Computed values

HCO(ads) → CH(ads) + O(ads) on Ir(111) with a preadsorbed CH density of 5.8 nm⁻², surface cell area 1.03 nm² by harmonic transition-state theory on rev-vdW-DF2 (remark: this method missed its lab check on clean surfaces' barriers; the barrier may be too high, as the path starts above the reactants' lowest state) -> base-10 logarithm of the forward reaction rate constant in s⁻¹ at 200 °C -6.3, base-10 logarithm of the forward reaction rate constant in s⁻¹ at 300 °C -2.9, base-10 logarithm of the forward reaction rate constant in s⁻¹ at 400 °C -0.5, log10 k_b (s⁻¹ per site, unit coverages) at 300 °C -0.4
decomposition of Al(N(CH₃)₂)2* to Al(N(CH₃)₂)* and N(CH₃)₂* on the Al/Sc-terminated (111) surface of Al₃Sc by harmonic transition-state theory on rev-vdW-DF2 (remark: this method missed its lab check on barriers) -> base-10 logarithm of the forward reaction rate constant in s⁻¹ at 200 °C 6.3, base-10 logarithm of the forward reaction rate constant in s⁻¹ at 300 °C 7.6, base-10 logarithm of the forward reaction rate constant in s⁻¹ at 400 °C 8.5, log10 k_b (s⁻¹ per site, unit coverages) at 300 °C 10.2